formula	symmetry	system	method	remark	isotropic HFCC for ¹³C [MHz]	axial component b of the carbon-13 hyperfine tensor (A∥ = a + 2b) [MHz]	Voronoi spin population of the atom [electrons]
C	Fd-3m	Hg on C's site, charge 0, spin 1, about C2v symmetry, nucleus: C with 4 C at 1.49 to 1.57 Å, 1.49 Å from the atom with the most spin, mean of 4 alike	PBEsol on HSE06 geometries	-	-6.66	0.77	0.008
4H-SiC	P6_3mc, no. 186	substitutional Ca on the Si site, 4H polytype, charge +1, spin 3/2, on the quasi-cubic site of Si, about Cs symmetry, nucleus: C with 4 Si at 1.88 to 1.89 Å, 2.86 Å from the atom with the most spin, mean of 2 alike	PBEsol on HSE06 geometries	a state with opposed spins is lower; the ground state is unsure	3.49	2.10	0.058